Simulation summary

C [Fd-3m], Mg on C's site next to a vacancy of C by hybrid DFT (HSE06) -> total magnetisation (charge state 0) 0 Bohr magnetons, total magnetisation (charge state -2) 2 Bohr magnetons